Computed values

Q: What does hybrid DFT (HSE06) give for the Si_Hf-Si_Hf complex in monoclinic hafnium oxide (M_tot = 0 μ_B at q = -2, M_tot = 1 μ_B at q = -3, metastable state at q = -2) (remark: a lower electronic state was found; one charge is never the lowest (negative U); the pair isn't bound at some charges; from an extrapolated curve; such values missed their lab check)?
A: The relaxation energy in charge state -3, from the equilibrium geometry of charge state -2 is 1.90 eV.

Task: estimate the DD-r2SCAN result for Ta_i in alpha-alumina (M_tot = 0 μ_B at q = +3, M_tot = 1 μ_B at q = +2, metastable state at q = +2) (remark: one charge is never the lowest (negative U); it has rearranged away from the named sites; such values missed their lab check).
Answer: relaxation energy in charge state +3, from the equilibrium geometry of charge state +2 1.21 eV, Huang–Rhys factor S for relaxation in charge state +3 from the geometry of charge state +2 17, effective phonon energy at charge +3, +3/+2 configuration coordinate 60 meV, relaxation energy in charge state +2, from the equilibrium geometry of charge state +3 1.19 eV, Huang–Rhys factor S for relaxation in charge state +2 from the geometry of charge state +3 17 and effective phonon energy at charge +2, +3/+2 configuration coordinate 59 meV

Q: What does DFT (r2SCAN) give for the Zr_Si-H_i complex in quartz (silica) (space group #154) (M_tot = 1 μ_B at q = 0, M_tot = 0 μ_B at q = -1, metastable state at q = 0) (remark: one charge is never the lowest (negative U); such values missed their lab check)?
A: The relaxation energy in charge state 0, from the equilibrium geometry of charge state -1 is 1.93 eV and the relaxation energy in charge state -1, from the equilibrium geometry of charge state 0 is 2.84 eV.